When neutral antisite Y on the Sc sublattice (YSc) (site 3 of 3) in YSc<sub>5</sub>N<sub>6</sub> [P4/mmm, tetragonal] (relative to the pure elements, supercell of 48 atoms) is calculated with vdW-DF3-opt1 (remark: doubtful: it includes the strain energy of another functional's geometry), the formation energy is 0.7 eV. We ran r2SCAN+rVV10 on Mn<sub>3</sub>FeC<sub>4</sub> [Pmm2, orthorhombic] and found that its volume is 10 Å³ per atom.